| Formula | Symmetry | Method | Remark | Maximum zone-center phonon frequency (no LO-TO splitting) [cm^-1] |
|---|---|---|---|---|
| cesium iodate | #31 | HSE | without LO-TO splitting | 831 |